Formula  Space group  Method  Result
CuAu-ordered Ga0.5Al0.5N  -  GW (G0W0@r2SCAN)  theoretical band-gap energy 4.67 eV
Lu8Te  P-62m  DFT (r2SCAN)  Bader partial charge averaged over Lu sites 0.21 e; Bader partial charge averaged over Te sites -1.66 e
Al3Hf3IrPd2  P-62m, hexagonal  DFT (r2SCAN)  Bader partial charge averaged over Hf sites 1.68 e; Bader partial charge averaged over Ir sites -4.05 e; Bader partial charge averaged over Pd sites -2.74 e; Bader partial charge averaged over Al sites 1.49 e
CdCe2Cs2S6  C2/m, monoclinic  hybrid DFT (HSE06)  theoretical band-gap energy 2.30 eV
Cd3Cl8Cs2  C2/m, monoclinic  r2SCAN+rVV10 shifted to the HSE06 gap  energy at which direct absorption first reaches 1 per micrometre 5.38 eV; theoretical onset–gap separation (E_onset − E_gap) 0.35 eV; energy at which direct absorption first reaches 10 per micrometre 6.14 eV; linear absorption coefficient (direct transitions, 589 nm) 0.00 per μm; theoretical maximum power conversion efficiency of a 0.5 μm thick solar cell from direct absorption 0.0 %
Cl12CoSc7  R-3, rhombohedral  DFT (r2SCAN)  conduction-band density-of-states effective mass 16 m_e; 300 K effective density of conduction-band states NC 1.6e+21 cm^-3; energy separation between the two lowest conduction bands 0.04 eV; hole effective mass mh* 3.8 m_e; m*_DOS,h 9.0 m_e; valence-band effective DOS at 300 K 6.8e+20 cm^-3
B14MgMn  Imma, orthorhombic  DFT (r2SCAN)  EFG tensor eigenvalue Vzz for Mg 1.62 ×10²¹ V/m²; Mg-site field-gradient asymmetry parameter 0.70; abs(CQ) for Mg 7.77 MHz; highest ν_NQR(Mg) 2.16 MHz; EFG tensor eigenvalue Vzz for Mn 9.03 ×10²¹ V/m²; Mn-site field-gradient asymmetry parameter 0.88
Bi7Fe3O21Ti3  Cm, monoclinic  r2SCAN+U  energy separation to the next valence band of the same spin 0.13 eV
TmBi2O4I  P4/mmm  DFT (r2SCAN)  abs(CQ) for O 3.83 MHz; highest ν_NQR(O) 1.04 MHz; EFG tensor eigenvalue Vzz for I 15.9 ×10²¹ V/m²; I-site field-gradient asymmetry parameter 0.00; abs(CQ) for I 265 MHz; highest ν_NQR(I) 79.4 MHz
La2P4Si  P21/m, monoclinic  DFT (r2SCAN)  minimum Si–P interatomic distance 2.22 Å; minimum La–P interatomic distance 2.95 Å
KPSrTe4  P21/m, monoclinic  r2SCAN+rVV10  Bader partial charge averaged over K sites 0.82 e; Bader partial charge averaged over Sr sites 1.49 e; Bader partial charge averaged over P sites -0.21 e; Bader partial charge averaged over Te sites -0.53 e
Cu2ZnAlS4  I-42m  DFT (r2SCAN)  shear modulus 30.1 GPa; elastic modulus (E) 80.6 GPa; Poisson ratio (ν) 0.34; density ρ 3.91 g/cm³; bulk modulus (K) 83.7 GPa; universal anisotropy index (5G_V/GR + KV/KR − 6) 1.1
CuO6WYb2  C2/m, monoclinic  r2SCAN+U  theoretical total gap width in the non-metallic spin channel 0.92 eV
AlCaPd  Pbcm, orthorhombic  DFT (r2SCAN)  volume-normalised absorption cross-section of a small spherical particle in water over 400–700 nm 27 μm²/μm³; volume-normalised absorption cross-section of a small spherical particle in water over 700–1350 nm 5.2 μm²/μm³
MnO2Ra  P3121, trigonal  r2SCAN+U shifted to the HSE06 gap  theoretical onset–gap separation (E_onset − E_gap) 0.52 eV; energy at which direct absorption first reaches 10 per micrometre 3.57 eV; linear absorption coefficient (direct transitions, 589 nm) 0.00 per μm; theoretical maximum power conversion efficiency of a 0.5 μm thick solar cell from direct absorption 6.9 %
Ag2AsRbS4  I-42m, tetragonal  r2SCAN+rVV10  me* in the ab plane 0.25 m_e; effective mass of electrons along the crystallographic c axis 0.33 m_e